Calculated properties

Rh substituting for Co in MgLa2Co2 [P4/mbm] (1 in 12) was studied in optB88-vdW (remark: doubtful: it includes the strain energy of another functional's geometry), where its substitutional energy equals -0.52 eV.